Computed values

According to DFT-r2SCAN, a F-for-O substitution (FO) (next to 1 W) in WMoO6 (No. 103) (1/24 substitution) has a lattice constant a of 5.242 Å, a lattice constant c of 7.926 Å, a mean distance from the doped site to its nearest neighbour of 1.973 Å and a change in volume per atom of 0.451 %. At the DFT-PBE level, Mo substituting for Al in B2 AlRh (Pm-3m) (25% Mo) shows a density of states within about 0.4 eV of the Fermi level of 0.835 states/eV per atom, a spin polarisation near the Fermi level of 34.56 %, a net spin moment of the cell of 1.999 μB and a largest spin moment on one atom of 1.005 μB. At the DFT-PBE level, ilmenite-type magnesium metastannate (No. 148) shows a formation energy of -1.94 eV/atom. According to PBE+D3(BJ), a freestanding sheet of chromic iodide (No. 151) (1-layer-thick film) has a mean distance to the nearest neighbour of 2.715 Å, a height between the outermost atoms of 3.127 Å and a lattice constant a of 6.835 Å. According to DFT (LDA), a substitutional Ag dopant (AgAu) in gold (1/27 substitution) (remark: doubtful: it includes the strain energy of another functional's geometry) has a substitution energy of -0.10 eV. At the DFT-r2SCAN level, a neutral vacancy on the Ga sublattice (VGa) in Ga2Al2SbPAs2 (No. 42) (32-atom supercell, referenced to the pure elements) shows a formation energy of 3.64 eV. At the DFT-HSE06 level, a Ba-for-Na substitution (BaNa) in sodium hydride (No. 139) (doped at 1 in 16, biaxially strained by +1% in the (001) plane) (remark: doubtful) shows a net spin moment of the cell of 0.250 μB and a largest spin moment on one atom of 0.054 μB. At the DFT-PBEsol level, a (110)-oriented surface of L10 NiPt (No. 123) (thickness t = 11.4 Å) shows a mean distance to the nearest neighbour of 2.570 Å, a distance between the film's outermost nuclei of 9.442 Å and a shortest distance between two atoms of 2.539 Å. According to DFT-r2SCAN, Ba2SrNb3O9 (No. 164) (remark: doubtful: it includes the strain energy of another functional's geometry) has an energy of mixing from SrNbO3 and BaNbO3 in the Pm-3m structure of 2.621 meV/atom. At the DFT-PBE level, a (10-10)-oriented surface of wurtzite copper monochloride (No. 186) (thickness t = 6.4 Å) shows an electron affinity of 3.63 eV. At the PBE+D3(BJ) level, Bi substituting for Ti in TiMoS2Se2 (P3m1) (1 in 4) shows a density of states within about 0.4 eV of the Fermi level of 0.320 states/eV per atom. According to PBE0@PBE, HfSSe (No. 10) has a calculated widest gap near the Fermi level of 1.827 eV and a calculated gap between filled and empty levels of 1.827 eV.